amorphous SiO2 with 4.1 OH per nm², reaction [CO2]H* + RuO4 → [CO2]ORuO2(OH)* at a full inhibitor layer of HCOOH (bound by HCOOH + OH* → CHO2* + H2O; 4.1 per nm²), 1.45 nm² cell, gas at 10 Pa
functional: transition-state theory on HSE06-D3(BJ)//r2SCAN+rVV10
remark: not checked against measurements; an unconfirmed saddle; one patch of a glass that a learned potential made; the slab has a lower form; with estimated vibrations
Arrhenius activation energy of the reaction from the adsorbed state (250 °C): 0.81 eV
log10 of the rate constant of the reaction from the adsorbed state in s⁻¹ (250 °C): 3.3
log10 of the reverse rate constant in s⁻¹ (250 °C): -19.7
log10 of the reaction probability per collision (250 °C): -6.5